Calculated properties

At the GGA-PBEsol level, monoclinic Hf2N6ScZr3 (010) in C2/m (thickness t = 4.8 Å) shows a density of states within about 0.2 eV of the Fermi level of 0.549 states/eV per atom. According to GGA-PBEsol, the (100) surface of MnFe2Ni3 in C2/m (11.1 Å film) (remark: doubtful) has a density of states within about 0.2 eV of the Fermi level of 1.381 states/eV per atom.